Q: What does RPBE//r2SCAN+rVV10 give for the reaction O-Co(C5H5)* + N2H4 → O-Co(NHNH2)* + CpH (co-reactant's ligand exchange; following O-H* + CoCp2 → O-Co(C5H5)* + CpH; the grafted Co is bonded to one O and one OH of the surface) on α-cristobalite SiO2(101) with 4.9 single silanols per nm² (1.63 nm² cell) (remark: r2SCAN+rVV10 missed its lab check on barriers; a lower path may exist; a spin crossing wasn't calculated; the reference surface isn't in its lowest form)?
A: The activation barrier relative to the adsorbed state is 1.43 eV and the reverse activation energy from the adsorbed products is 0.74 eV.